At the r2SCAN + T-matrix and Boltzmann transport level, a phosphorus-on-carbon substitution (PC) in 3C-silicon carbide (F-43m, cubic) (1E20 defects/cc, defect charge +1, free-carrier scattering off) (remark: this method missed its lab check on dopants that give free carriers; may not be converged in the phonon mesh) shows a lattice thermal conductivity at 300 K with defect scattering from the mass difference only of 400 W/m-K.